Simulation summary

(010) TiMnSb surface [Pnma], 7.6 Å film / PBEsol (remark: doubtful) / electronic DOS in a window of about ±0.2 eV centered on the Fermi energy 0.879 states/eV per atom / spin polarization near EF -30.23 % / maximum spin magnetic moment on a single atom 3.119 μ_B
Au3In2Sn, (010)-oriented slab, about 8 Å thick (on the ordered crystal's own axes), with Bi for the outermost In / r2SCAN (remark: doubtful) / electronic DOS in a window of about ±0.2 eV centered on the Fermi energy 0.311 states/eV per atom
(100) Ce2Pd2Pb surface [P4/mbm], 11.7 Å film / PBEsol / electronic DOS in a window of about ±0.2 eV centered on the Fermi energy 3.925 states/eV per atom
MgAgZn2 [I-4m2], (100) surface, 4.1 Å film / HSE06 (remark: doubtful) / electronic DOS in a window of about ±0.2 eV centered on the Fermi energy 0.272 states/eV per atom
TaTi2O6 [P42/mnm], (001) surface, 13.4 Å film / r2SCAN / electronic DOS in a window of about ±0.2 eV centered on the Fermi energy 0.238 states/eV per atom / spin polarization near EF 82.24 % / maximum spin magnetic moment on a single atom 0.502 μ_B
(100) Mg2YAu surface [Cmcm], 10.9 Å film / r2SCAN+SOC / electronic DOS in a window of about ±0.2 eV centered on the Fermi energy 0.620 states/eV per atom
Fe2RhAu [I4/mmm] / MS-B86bl / electronic DOS in a window of about ±0.2 eV centered on the Fermi energy 0.597 states/eV per atom / mean carrier speed at the Fermi energy 4.532 10⁵ m/s / spin polarization near EF -38.83 % / maximum spin magnetic moment on a single atom 3.056 μ_B
Y3NiIn3Sn2 [P-62m], (10-10) surface, 6.5 Å film / vdW-DF2 / electronic DOS in a window of about ±0.2 eV centered on the Fermi energy 0.568 states/eV per atom
(100) Ti4Mo3 surface [C2/m], 9.5 Å film / r2SCAN+SOC / electronic DOS in a window of about ±0.2 eV centered on the Fermi energy 1.199 states/eV per atom
Pt2Ni3 [I4/mmm] / optB88-vdW / electronic DOS in a window of about ±0.2 eV centered on the Fermi energy 1.738 states/eV per atom / spin polarization near EF -49.56 % / maximum spin magnetic moment on a single atom 0.645 μ_B
(001) V2Ni3 surface [Cmcm], 4.1 Å film / PBEsol / electronic DOS in a window of about ±0.2 eV centered on the Fermi energy 1.438 states/eV per atom / spin polarization near EF 10.39 % / maximum spin magnetic moment on a single atom 0.314 μ_B
TiNbCN [I41md], (110) surface, 4.6 Å film / HSE06 / electronic DOS in a window of about ±0.2 eV centered on the Fermi energy 0.350 states/eV per atom
Y2IrIn [P4/mmm] / optB88-vdW (remark: doubtful) / electronic DOS in a window of about ±0.2 eV centered on the Fermi energy 0.496 states/eV per atom
(001) Mg2LaY2 surface [Cmcm], 11.0 Å film / r2SCAN / electronic DOS in a window of about ±0.2 eV centered on the Fermi energy 1.258 states/eV per atom
(10-11) AlB2-type ScB2 surface, 8.5 Å film / PBEsol / electronic DOS in a window of about ±0.2 eV centered on the Fermi energy 0.329 states/eV per atom
(110) Nb4VC5 surface [C2/m], 11.8 Å film / HSEsol / electronic DOS in a window of about ±0.2 eV centered on the Fermi energy 0.243 states/eV per atom
(100) GdNi4As2 surface [P4_2/mnm], 7.2 Å film / HSE06 / electronic DOS in a window of about ±0.2 eV centered on the Fermi energy 0.177 states/eV per atom / spin polarization near EF 70.26 % / maximum spin magnetic moment on a single atom 7.130 μ_B
Ca2Pd4InSn, (10-10) film, about 8 Å thick, with Mg for the outermost Ca / HSE06 / electronic DOS in a window of about ±0.2 eV centered on the Fermi energy 0.361 states/eV per atom
Zr2Co2Al [Immm] / r2SCAN / electronic DOS in a window of about ±0.2 eV centered on the Fermi energy 0.857 states/eV per atom
(100) MgZr3 surface [Pmmn], 10.3 Å film / HSE12s / electronic DOS in a window of about ±0.2 eV centered on the Fermi energy 0.910 states/eV per atom
BaSnBi2, (001)-oriented slab, about 9 Å thick (on the ordered crystal's own axes) / rev-vdW-DF2 / electronic DOS in a window of about ±0.2 eV centered on the Fermi energy 0.528 states/eV per atom
(11-20) TiNbMo surface [P3m1], 6.7 Å film / PBEsol / electronic DOS in a window of about ±0.2 eV centered on the Fermi energy 1.290 states/eV per atom
Mn3Sb, (111)-oriented slab, about 9 Å thick, with Fe for the outermost Mn / r2SCAN / electronic DOS in a window of about ±0.2 eV centered on the Fermi energy 0.976 states/eV per atom / spin polarization near EF -29.85 % / maximum spin magnetic moment on a single atom 2.640 μ_B
(001) LaNiGe2 surface [Pnma], 10.5 Å film / r2SCAN / electronic DOS in a window of about ±0.2 eV centered on the Fermi energy 0.573 states/eV per atom
ScGe2 [Cmcm] / BEEF-vdW / electronic DOS in a window of about ±0.2 eV centered on the Fermi energy 0.407 states/eV per atom
Ag4Zn5Al [P4/mmm] / r2SCAN+SOC / electronic DOS in a window of about ±0.2 eV centered on the Fermi energy 0.261 states/eV per atom
(10-10) Y3Ni2AuIn3 surface [P-62m], 19.5 Å film / HISS (remark: doubtful) / electronic DOS in a window of about ±0.2 eV centered on the Fermi energy 0.427 states/eV per atom
(001) Ti2Pd5 surface [C2/c], 7.1 Å film / HSE06 / electronic DOS in a window of about ±0.2 eV centered on the Fermi energy 0.489 states/eV per atom
BaCu2Al, (10-10)-oriented slab, about 7 Å thick (on the ordered crystal's own axes), with Au for the outermost Cu / HSE12s (remark: doubtful) / electronic DOS in a window of about ±0.2 eV centered on the Fermi energy 0.455 states/eV per atom
(101) CaCu4Zn2 surface [I4/mmm], 3.9 Å film / r2SCAN+D4 (remark: doubtful: the k-mesh, or the interpolation on it, may be too coarse) / electronic DOS in a window of about ±0.2 eV centered on the Fermi energy 0.315 states/eV per atom
(10-10) CaCdPb surface [P-62m], 6.7 Å film / r2SCAN (remark: doubtful) / electronic DOS in a window of about ±0.2 eV centered on the Fermi energy 0.622 states/eV per atom
Ag3Al5 [P4/mmm], (110) surface, 4.0 Å film / r2SCAN (remark: doubtful) / electronic DOS in a window of about ±0.2 eV centered on the Fermi energy 0.463 states/eV per atom